We ran PBEsol on HSE06 geometries on Si on Zr's site next to interstitial H in monoclinic ZrO2 (space group P21/c) (charge 0, spin 1/2, about C1 symmetry, nucleus: O with 1 Si at 1.64 Å and 2 Zr at 2.16 to 2.17 Å, 1.64 Å from the atom with the most spin) (remark: this charge is never the stable one) and found that its ¹⁷O A$_{iso}$ is -12.1 MHz, its anisotropic ¹⁷O hyperfine coupling constant b (A∥ = a + 2b) is -6.05 MHz, its ¹⁷O quadrupolar coupling constant C$_Q$ is 2.16 MHz and its net spin within the atom's Voronoi cell is 0.034 electrons.